Computed values

initially clean InP(110) with 2.0 adsorbed HCl molecules per nm², reaction HCl(g) → HCl(surface, split or whole), 1.47 nm² surface cell; HSE06//r2SCAN+rVV10 (remark: r2SCAN+rVV10 missed its lab check on metals); mean reaction energy (from zero up to this coverage) -1.41 eV; mean reaction energy (from 0.7 per nm² up to this coverage) -1.47 eV
HN(CH$_3$)$_2$ on Si-terminated tetragonal MoSi$_2$(112); RPBE//rev-vdW-DF2 (remark: the same calculation in rev-vdW-DF2 missed its lab check); adsorption energy (negative if bound) -0.68 eV; formation energy (against CH4(g), NH3(g) and H2(g)) 1.51 eV
pristine TiN(100), reaction Ru(tmm)(CO)3 → Ru(tmm)(CO)2* + CO* (Ru(tmm)(CO)3 = tricarbonyl(trimethylenemethane)ruthenium) at a full inhibitor layer of butanethiol (bound by BuSH → C4H9S* + ½ H2; 5.6 per nm²), 1.78 nm² slab cell, gas phase at 10 Pa; transition-state theory on rev-vdW-DF2//r2SCAN+rVV10 (remark: not checked against measurements; from a constrained structure, not a true saddle; its electronic state is in doubt; the final products' energy is unknown; the inhibitors move aside, over an unknown barrier; the reference layer relaxed to a lower form; with estimated vibrations); log10 of the net rate per site in s⁻¹, ignoring competing reactions (150 °C) -71.0; log10 of the net rate per site in s⁻¹, ignoring competing reactions (250 °C) -57.9; log10 of the net rate per site in s⁻¹, ignoring competing reactions (350 °C) -48.9
amorphous InGaZnO4 of low density (5.53 g/cm³), O atom (bonded to 2 In, 1 Ga and 1 Zn at 1.88 to 2.35 Å), defect-free, quenched sample 7; r2SCAN with semicore states (remark: such values missed their lab check; a learned potential made the glass); quadrupole coupling C_Q of ¹⁷O -2.60 MHz
the reaction Ti(N(CH3)2)3(Cp)* → Ti(N(CH3)2)2(Cp)* + N(CH3)2* on Si-terminated C54-TiSi2(111); RPBE//rev-vdW-DF2 (remark: this method puts whole depositions too far uphill); reaction energy (each species adsorbed separately) -0.27 eV
gaseous RhI⁻, doublet, anion of: rhodium monoiodide; ωB97X-D3(BJ); zero-point energy 0.012 eV; harmonic wavenumber 195 cm-1
gaseous Ir(OAc)2⁺, cation of: bis(acetato)iridium; ωB97M-V//ωB97X-D3(BJ); ground-state spin multiplicity 3
hexagonal ZrRuAs, cell and coordinates from the r²SCAN meta-GGA; PBEsol; product ρλ of resistivity and mean free path (constant mean free path, along a) 34.6 ×10⁻¹⁶ Ω m²; product ρλ of resistivity and mean free path (constant mean free path, along c) 7.71 ×10⁻¹⁶ Ω m²; product ρλ of resistivity and mean free path (constant mean free path, from the conductivity's mean over directions) 16.0 ×10⁻¹⁶ Ω m²